Calculated properties

crystal, case, theory, remark, segregation energy from substitutional solution in bulk molybdenum (negative when the solute is bound) [eV]
"Sc in bcc Mo at the Σ = 3 symmetric tilt boundary, GB plane (112), rotation axis [1-10]", "substituting for Mo 1.4 Å from the boundary plane, one solute atom per 0.73 nm²", DFT-r2SCAN, this method missed its lab check, 0.09